We ran PBEsol on B₂CaO₆Si (R3̄, rhombohedral) ((112̄0) plane strained biaxially by +2%) and found that its energy difference ΔE with respect to the unstrained lattice is 6.648 meV atom⁻¹ and its mean in-plane stress σ∥ (positive = tensile) is 5.479 GPa.